DFT results

Formula	Space group	Functional	Remark	Excess enthalpy over a mechanical mixture of R-3m Fr3Ag3Sb2 and R-3m Fr3Cu3Sb2 [meV atom⁻¹]
Fr3Cu2AgSb2	C2/m	r2SCAN meta-GGA	doubtful: the cell and its end members may not have kept one structure	-0.939
Fr3CuAg2Sb2	C2/m	PET-MAD-S 1.6 (machine-learned potential)	doubtful: the cell and its end members may not have kept one structure	-1.058